First-principles data

VNCl₄ [P1̄], oxygen-for-nitrogen substitution, sublattice concentration 1/6; PBEsol+DMFT; highest long-lived on-site d-electron moment in the paramagnetic (PM) phase: 1.096 Bohr magnetons; largest instantaneous d-shell magnetic moment: 1.723 Bohr magnetons